Computed values

Crystal	Case	Theory	Remark	Difference of the Zr 3d binding energy from that of gaseous ZrF4 (the solid's counted from the Fermi level, and the gas's from the vacuum level) [eV]
orthorhombic-phase Hf0.5Zr0.5O2 with TiN(111) top and bottom electrodes	Zr atom (bonded to 4 O at 2.20 to 2.29 Å and 1 N at 2.27 Å; bonded to the added N; 2.4 Å into the orthorhombic Hf0.5Zr0.5O2 from the electrode's outer plane that the polarization points towards) at interstitial N (1.4 Å outside the electrode's outer plane that the polarization points towards) in a stack	LAK ΔSCF on r²SCAN geometries	atoms' shifts narrowly missed their lab check; one small model of the interface; the stack's own moments are left out; the oxide's binding energies are probably too high	-11.01